Calculated properties

Compound, Symmetry, Method, Remark, Mixing energy relative to RuP and FeP in the Immm structure [meV atom⁻¹]
FeRuP2, C2, RPA@r²SCAN, doubtful: it includes the strain energy of another functional's geometry, 24.48